DFT results

| crystal | space group | case | functional | remark | result |
|---|---|---|---|---|---|
| MgHg₂ZnS₄ | P3m1, #156 | - | PBEsol | - | theoretical lowest direct bandgap 0.378 eV |
| ReB₂ | R3̄m, #166 | +1.6% isotropic strain within the (101̄0) plane | LDA | - | DOS within ~0.2 eV of EF 0.299 states/eV per atom |
| LaPd₂Ga₃ | P6/mmm, #191 | same cell size and shape as LaCu₂Ga₃ | PBEsol | - | DOS within ~0.2 eV of EF 0.454 states/eV per atom; polarization-averaged intraband plasma energy 5.946 eV; ħω_p,ab 6.194 eV; Drude plasma energy ħω_p along the c axis 5.416 eV; orientation-averaged ρλ product 10.57 10⁻¹⁶ Ω m²; in-plane ρλ product 9.612 10⁻¹⁶ Ω m² |
| GaAlB₂N₄ | Cm, #8 | - | PBEsol | - | direction-averaged hole mass mh (harmonic mean) 0.653 mₑ; Hill shear modulus 174.8 GPa; Young's modulus (Voigt–Reuss–Hill average) 429.4 GPa; νH 0.228; Vickers hardness HV from an empirical formula 26.40 GPa |
| FeSi-type RuSi | P213 | +0.5% uniaxial strain along [110] | SOGGA11 | - | strain-induced change in total energy 0.231 meV per atom; uniaxial normal stress (compression negative) 1.201 GPa |
| ZrTiPt | Imma, #74 | - | r2SCAN | - | average volume per atom 17.9 Å³ per atom |
| Sn2Si7C | R3m | +1.5% biaxial strain in the (0001) plane | r2SCAN | without LO-TO splitting | highest phonon wavenumber at q = 0 (without LO–TO splitting) 721 cm^-1 |
| TiTa2W | Immm | - | r2SCAN+SOC | - | DOS within ~0.4 eV of EF 1.101 states/eV per atom |
| Pb₂Zn₂Se₃Te | Pm, #6 | - | r2SCAN | - | direction-averaged hole mass mh (harmonic mean) 0.724 mₑ |
| Lu₃ScS₃O₄ | Amm2, #38 | - | PBEsol | - | average volume per atom 15.1 Å³ per atom |
| MgCd₂Hg₂Se₅ | Imm2, #44 | same cell size and shape as MgCd₂Hg₂S₅ | r2SCAN | - | average nearest-neighbour interatomic distance 2.523 Å; average of the 4 shortest interatomic distances from the Se site 2.535 Å |
| SrLaCu₂P₂ | P3̄m1, #164 | - | SOGGA | - | DOS within ~0.2 eV of EF 0.362 states/eV per atom |
| ScNi₄Cu | F4̄3m, #216 | - | r2SCAN+rVV10 | - | average volume per atom 12.1 Å³ per atom |
| In₅GaN₆ | P2/m, #10 | - | HSE06 | - | theoretical electronic band gap 1.01 eV |
| ordered HfSe₁.₅Te₀.₅ | Cm, #8 | at p = 2 GPa | rVV10 | - | DOS within ~0.2 eV of EF 0.117 states/eV per atom |
| Ru₃Ni₂Al₅ | P2/m, #10 | - | r2SCAN | - | average volume per atom 12.7 Å³ per atom |
| LaAg2Al | Fm-3m | - | WC | - | DOS within ~0.2 eV of EF 0.430 states/eV per atom; average electron speed at the Fermi level 5.386 10⁵ m/s |
| Sc₄AsP₂Bi | P2/m, #10 | - | LDA | - | DOS within ~0.4 eV of EF 0.234 states/eV per atom |
| ScO₂ | P1̄, #2 | under uniaxial strain of +3% in the [001] direction | r2SCAN | - | a 3.452 Å; lattice parameter b 5.224 Å; c-axis lattice parameter 6.258 Å; crystallographic density Dx 3.852 g/cc; average nearest-neighbour interatomic distance 1.910 Å; shortest Sc–X distance (X in the first shell) 2.036 Å |
| Ga₃AlSb₂As₂ | Fmm2, #42 | - | r2SCANh | - | average volume per atom 25.6 Å³ per atom |
| ZrTe₂ | R3̄m, #166 | - | rVV10 | - | DOS within ~0.2 eV of EF 0.303 states/eV per atom; average electron speed at the Fermi level 4.522 10⁵ m/s |
| CoRuPd₄Al₆ | I4/mmm, #139 | - | LDA | - | average volume per atom 13.2 Å³ per atom |
| ordered ScTe₀.₅S₀.₅ | R3m, #160 | -1% isotropic strain within the (112̄0) plane | BEEF-vdW | - | average electron speed at the Fermi level 2.618 10⁵ m/s; strain-induced change in total energy 2.277 meV per atom; mean in-plane stress σ∥ (positive = tensile) -1.643 GPa |
| In₂BiSbTe₄ | P2/m, #10 | - | r2SCAN+SOC | - | average volume per atom 32.4 Å³ per atom |